DFT results

C substituting for P (C_P) in BaMn2P2 (barium manganese phosphide) (space group I4/mmm) (1 in every 10 substituted) was studied in revPBE, where its density of states within about 0.4 eV of the Fermi level equals 0.697 states/eV per atom, its spin polarisation near the Fermi level equals -38.19 %, its net spin moment of the cell equals 13.5 μB and its largest spin moment on one atom equals 1.474 μB. Within DFT (PBE), a neutral N interstitial (N_i) in YGa2N3 (yttrium gallium nitride) (space group P3m1) (24-site supercell) is found to have a net spin moment of the cell of 0.917 μB and a largest spin moment on one atom of 0.243 μB. intermetallic Al2CoRu (space group P4/mmm) was studied in revPBE (remark: doubtful), where its density of states within about 0.4 eV of the Fermi level equals 0.568 states/eV per atom. The (100) surface of NaZnSb (space group P4/nmm) (8.8 Å film) was studied in PET-MAD-S 1.6 (machine-learned potential), where its surface energy equals 0.45 J/m². Within PBE+D3(BJ), Zr substituting for Sc in ScCl3 (space group R-3) (12.5% Zr) is found to have a net spin moment of the cell of 0.997 μB and a largest spin moment on one atom of 0.479 μB. Within RPBE, the (110) surface plane of ordered HfTa0.5Nb0.5C2 (space group P4/mmm) (4.6 Å slab) (remark: doubtful: it includes the strain energy of another functional's geometry) is found to have a surface energy of 1.64 J/m². Experiment gives NaCl (Fm-3m) a surface energy of 0.3 J/m² (single crystal). The (110) surface plane of NaCl (sodium chloride) (9.9 Å slab) was studied in PET-OMat-S (machine-learned potential), where its surface energy equals 0.32 J/m². AlScBr2Cl4 (space group P-1) was studied in DFT (PBE), where its density equals 3.099 g/cm³, its mean distance to the nearest neighbour equals 2.419 Å, its lattice constant a equals 6.242 Å, its lattice constant b equals 6.452 Å, its lattice constant c equals 6.712 Å and its mean distance from Cl to its 2 nearest neighbours equals 2.445 Å. A (11-20) slab of Si5C (approximately 7 Å thick, {110} in cubic notation, with germanium replacing the outermost silicon) was studied in DFT (PBE), where its work function equals 4.65 eV. Within DFT (PBE), the (111) surface plane of Ge (germanium) (d_slab = 16.6 Å, hydrogen termination) is found to have an ionization potential of 4.39 eV. W (tungsten) was studied in WC, where its density of states within about 0.4 eV of the Fermi level equals 0.474 states/eV per atom. Within PET-OMat-S (machine-learned potential), Fe3Mn3HfSiGe5 (space group P2) is found to have a volume of 13.7 Å³ per atom. Within DFT (PBE), the (11-20) surface plane of TaVC2 (tantalum vanadium carbide) (space group R-3m) (7.7 Å slab) is found to have a density of states within about 0.2 eV of the Fermi level of 0.639 states/eV per atom. Within DFT (PBEsol), Mg substituting for Ga (Mg_Ga) (next to 3 P and 1 Sb) in ordered GaP0.5Sb0.5 (space group P3m1) (1 in every 18 substituted) is found to have a substitution energy of -0.67 eV. Within DFT-LDA, a neutral vacancy on the Al sublattice (V_Al) in ScAlO3 (scandium aluminate) (space group R32) (40-site supercell) is found to have a net spin moment of the cell of 3 μB and a largest spin moment on one atom of 0.445 μB. Within HSE03, a sheet of WSeTe (space group P63mc) (3 layers) is found to have a calculated smallest direct gap of 0.226 eV.